Calculated properties

Cu2O4Sr (I4_1/a) by r2SCANh (remark: without LO-TO splitting) → highest Γ-point phonon frequency 688 cm-1
CNi3(10-14) (R-3c), no spin by r2SCAN → vacuum work function 4.72 eV
Heusler Pd2SnTm(111) by r2SCAN → surface energy per unit area 1.32 J m-2
CsInO (P3_121) by r2SCAN+rVV10 → formation energy -1.22 eV/atom
Cu2H (P-3m1) by r2SCAN → variation of reflectance R with polarisation at 633 nm 39 points
chalcopyrite As2GeMg by r2SCAN+rVV10 → ρ 4.20 g/cc, energy above the lowest-energy combination of other phases 13 meV atom⁻¹, atomization energy per atom 3.35 eV/atom
MnVO4 (C2/m) by r2SCAN+U → bulk modulus B 104 GPa
Li2CuSi2 (I41/amd), spin-orbit: if heavy by r2SCAN with the coupling to phonons → Sommerfeld coefficient γ (r2SCAN, SOC-corrected where applicable) 3.37 mJ/(mol K²)
O4SbSc (P-42_1m) by r2SCAN → V/N 11.8 Å³/atom
Al3GaO11PbPt2(10-11) (P6_3mc) by r2SCAN (remark: may be polar) → surface energy per unit area 1.74 J m-2
Cd2InAsS2 (Cmc21) by r2SCAN+rVV10 → bulk modulus B 61 GPa
C3Mo2W2(10-10) (P6_3/mmc) by PBEsol → vacuum work function 4.96 eV